monoclinic niobium(IV) bromide [C2/m] / r²SCAN+D4 / density ρ: 4.63 g/cm³ / energy above the lowest-energy combination of other phases: -12 meV atom⁻¹ [observed: NbBr4 (phase not stated): density = 4.72 g/cm³]
tetragonal KAgSe [P4/nmm] / r²SCAN+rVV10 / density ρ: 4.93 g/cm³ / energy above the lowest-energy combination of other phases: 8 meV atom⁻¹ / E_coh: 3.06 eV per atom [observed: density = 4.84 g/cm³ (PbFCl type, X-ray density, X-ray diffraction)]
TiPN3 [Cc] / r²SCAN / density ρ: 3.19 g/cm³ / E_coh: 5.46 eV per atom
cubic Hg3Tl [Pm-3m] / r²SCAN / density ρ: 12.25 g/cm³ / energy above the lowest-energy combination of other phases: -3 meV atom⁻¹ / E_coh: 0.90 eV per atom / Fermi-level density of states: 0.28 per eV per atom